Computed values

## Hf3ZrS5Se3 in Pm, +3% uniaxial strain along [100]
LDA results
E(ε) − E(0): 7.979 meV atom⁻¹
σ (uniaxial, tension positive): 3.933 GPa

## BSb, sheet, +2% biaxial strain in its plane
r²SCAN results
E(ε) − E(0): 18.09 meV atom⁻¹
mean in-plane stress (σxx + σyy)/2 (negative in compression): 2.441 N/m